formula; space group; case; functional; remark; result
AlNi7; I4/mmm; (100) facet, 7.0 Å film; r2SCAN; -; total magnetic moment per atom 0.52 μ_B/atom
LiO3 (lithium ozonide); Imm2; (100) facet, 5.4 Å film; MS1; doubtful: it includes the strain energy of another functional's geometry; γ_surf 0.16 J m-2
In3AgRh2Y3; P-62m; -; LDA; -; electronic density of states near the Fermi level (within about 0.4 eV) 0.612 states/eV per atom
In3Hf2Mg; P4/mmm; -; PET-OMAD-S (machine-learned potential); -; K_0 70 GPa